Simulation summary

Crystal & Space group & Theory & T$_c$ (isotropic Migdal–Eliashberg) [K] \\
\hline
Al$_2$NiSrSi & I4mm & isotropic Eliashberg theory in PBEsol & 0.0 \\